First-principles data

Crystal & Symmetry & Case & Functional & Result \\
\hline
3C-SiC & F-43m & C on Si's site next to C on Si's site, 3C polytype, charge +1, spin 1/2, about Cs symmetry & DD-PBE0 on HSE06 geometries & total spin population on the C atoms 0.94 electrons; total spin population on the Si atoms 0.07 electrons \\
C & Fd-3m & In on C's site, charge +1, spin 1, about C3v symmetry & DD-PBE0 on HSE06 geometries & total spin population on the C atoms 1.85 electrons; total spin population on the In atoms 0.15 electrons \\